Formula & Space group & System & Method & Result \\
\hline
F$_{4}$Lu$_{2}$O$_{2}$Sr & P$\bar{3}$m1, No. 164 & - & HSE06 & calculated band gap 6.5 eV \\
AsLa$_{2}$Sb & R$\bar{3}$m, No. 166 & - & r²SCAN+rVV10 & volume 32 Å³/atom \\
BaPd & Pnma, No. 62 & - & r2SCAN & density 6.62 g/cm³; energy above competing phases 23 meV/atom; cohesive energy 3.63 eV/atom; states at Fermi level 0.16 per eV per atom \\
Co$_{2}$HfV & Fm$\bar{3}$m, No. 225 & - & r2SCAN & magnetic moment 0.8 μB/atom \\
MnO$_{4}$Ru & Cmmm, No. 65 & - & r²SCAN+U & spin polarisation of a current along its best direction 0.0 %; largest altermagnetic splitting 0.00 eV; mean altermagnetic splitting 0.000 eV \\
FeLiMgO$_{3}$ & Imm2, No. 44 & - & r²SCAN+U & largest atomic moment 3.98 μB; magnetisation 0.00 T; lead of parallel spins over the best other order -99 meV per magnetic atom \\
CoKO$_{2}$ & I$\bar{4}$2d, No. 122 & transition: Néel & r²SCAN+rVV10 fit to orders & Curie-Weiss temperature by the fit to orders -1375 K; magnon bandwidth by the fit to orders 240 meV; magnon speed by the fit to orders 74.3 km/s \\
LuTaO4 & I41/a & - & HSE06 & calculated band gap 6.1 eV \\